1. amorphous SiOCN with 11 at.% H (Si40O40N18C10H14 model), one NO molecule, lowest-energy site in one cell, centered 3.13 Å from the nearest atom of the pristine glass, shortest contact N–H 2.80 Å: rev-vdW-DF2 on r²SCAN+rVV10 geometries (remark: not checked against measurements; the glass is a bond-switching model; the search can miss sites where the gas takes an electron or reacts) energy of solution from the gas phase (negative if energetically favourable) -0.38 eV
2. sphalerite-type AlN with 12.5% Zn occupancy of the cation sites and a compensating vacancy fraction of 4.17% on the N sites, 0 GPa, Al42Zn6N46 quasirandom supercell, single configuration: PBEsol (remark: not checked against measurements) total energy difference with respect to the wurtzite phase 65.9 meV per formula unit
3. bare Mo(110) substrate, ordered monolayer of the alkyne C12H5F17 (R-C≡CH → RCC* + ½ H2, R = 1H,1H,2H,2H-perfluorodecyl), areal density 2.86 nm⁻², 1-molecule supercell: optB88-vdW on rev-vdW-DF2 geometries (remark: this kind of calculation missed its lab check; such changes were mostly too negative; noisy by about 0.05 eV) work function shift relative to the uncoated surface 0.48 eV
4. Si-terminated bare CoSi2(111) surface (outermost trilayer Si-Co-Si), C atom (bonded to 2 O and C) of intact adsorbed EtCOOH, θ = 0.91 nm⁻²: r²SCAN ΔSCF on r²SCAN+rVV10 geometries (remark: its lab check passed, but had no case like this; at best metastable, as a reacted form is lower) C 1s core-level binding energy (CLBE, Fermi-level reference, aligned to one measured peak) 287.64 eV
5. fragmentation of gas-phase AsO(OH)⁺ to OH⁺ and neutral AsO: ωB97M-V//ωB97X-D3(BJ) (remark: not checked against measurements) dissociation energy at 0 K 6.44 eV
6. beta-silicon nitride (P63/m), Hg-for-Si substitution, total spin moment of 1 μB in the -3 charge state and 0 μB in the -4 charge state: DD-r²SCAN (remark: it has rearranged away from the named sites; one charge is never the lowest (negative U); an unsure charge correction) mass-weighted displacement ΔQ between charge states -3 and -4 4.45 amu^½ Å, largest single-atom relaxation between charge states -3 and -4 0.29 Å
7. the gas-phase dissociation Fe(chd)(CO)2⁻ → Fe(CO)2⁻ + chd, chd: 1,3-cyclohexadiene: ωB97M-V//ωB97X-D3(BJ) (remark: not checked against measurements; the double hybrid and the other functionals disagree; a ground state's spin is unsure; spin-contaminated) dissociation energy at 0 K 2.38 eV
8. c-silicon, Zn–Zn complex (Zn(Si)–Zn(Si)), charge +1, spin 1/2, about C2h symmetry, nucleus: Si with 3 Si at 2.33 to 2.36 Å and 1 Zn at 2.41 Å, 4.05 Å from the atom with the most spin, mean of 4 alike: r²SCAN on HSE06 geometries (remark: probably depends on the cell's size; sensitive to the k-mesh) net spin within the atom's Voronoi cell 0.029 electrons
9. the transition state of the gas-phase protolysis Co(acac)2 + HCl → Co(acac)Cl + Hacac, quartet path; Hacac: acetylacetone (enol), acac: acetylacetonate: ωB97X-D3(BJ) forming H–O bond length 1.39 Å, Mayer bond order of the developing hydrogen–oxygen bond 0.23
10. the gas-phase dissociative electron attachment e⁻ + WHCl2 → WHCl⁻ + Cl: B2GP-PLYP-D3(BJ)//ωB97X-D3(BJ) (remark: not checked against measurements) thermodynamic energy threshold E_thr at 0 K 3.24 eV
11. gaseous HfCp2Cl, name: chlorobis(cyclopentadienyl)hafnium: ωB97M-V//ωB97X-D3(BJ) ΔE_relax (cation, neutral geometry → cation geometry) -0.07 eV, energy of the optimised anion relative to the vertically formed anion -0.09 eV
12. clean TiN(100), WF6 adsorbed on a full inhibitor layer of butanethiol (bound by BuSH → C4H9S* + ½ H2; 5.6 per nm²), less one molecule per cell,, simulation cell cross-section 1.78 nm²: transition-state theory on r²SCAN+rVV10 (remark: not checked against measurements; it binds more strongly between the inhibitors; the reference layer relaxed to a lower form; with estimated vibrations) Arrhenius parameter Ea of molecular desorption at 400 °C 0.47 eV, log10 of the prefactor of molecular desorption in s⁻¹ at 400 °C 15.5, lg(k_des/s⁻¹), molecular desorption, T = 250 °C 10.9, lg(k_des/s⁻¹), molecular desorption, T = 400 °C 12.0, lg(k_des/s⁻¹), molecular desorption, T = 550 °C 12.6
13. monoclinic HfO2 (P21/c), La on Hf's site, charge +1, spin 1, about C1 symmetry, nucleus: Hf with 7 O at 2.04 to 2.18 Å, 2.04 Å from the atom with the most spin: HSE06 (remark: a lower, rearranged state exists; the isotropic part lacks core polarization) isotropic component of the ¹⁷⁷Hf hyperfine tensor -12.9 MHz, axial part (A∥ − A_iso)/2 of the ¹⁷⁷Hf hyperfine tensor 0.38 MHz
14. adsorbed Al(CH3)3 on Ru(10-15): detailed balance with unit sticking on rev-vdW-DF2 (remark: this method missed its lab check on binding energies; some starts fell apart, so it may be short-lived) log10 of the desorption rate constant in s⁻¹ at 200 °C -10.5, log10 of the desorption rate constant in s⁻¹ at 300 °C -5.7, log10 of the desorption rate constant in s⁻¹ at 400 °C -2.3
15. gaseous Ni(MeCp), name: (methylcyclopentadienyl)nickel: ωB97M-V//ωB97X-D3(BJ) vertical ionization energy 6.68 eV
16. bare Al(111), Cl atom (in ClH2Si; bonded to Si, and to Al of the surface) of reacted SiH2Cl2 (split into ClH2Si (on Al) and Cl (on Al)), coverage 0.91 per nm²: r²SCAN on r²SCAN+rVV10 geometries (remark: other products may be lower) net Bader charge of the chlorine atom in the ground state -0.82 e, Bader charge on core-ionised Cl, counting the hole's positive charge -0.14 e, Bader electron gain ΔN of the adsorbate in response to core ionization (overestimates the transferred charge) 0.44